DFT results

Crystal	System	Theory	Remark	Quadrupole coupling C_Q of ¹¹⁵In [MHz]
amorphous mixed oxide of indium, gallium and zinc in the atomic proportions 2:3:1	In atom (bonded to 5 O at 2.08 to 2.20 Å), no defects, quench #4	r²SCAN with semicore states	such values missed their lab check, which had only other elements; a learned potential made the glass	-208